Simulation summary

r²SCAN+rVV10 predicts that the (1 1 0) face of Hf₃TiCN₃ (space group P4mm) (11.3 Å thick) (remark: doubtful: it includes the strain energy of another functional's geometry) has a surface formation energy of 1.95 J m-2.

PBE predicts that the (11-20) face of AgGaO₂ (space group P3m1) (4.6 Å thick) (remark: doubtful: it includes the strain energy of another functional's geometry) has a surface formation energy of 0.15 J m-2.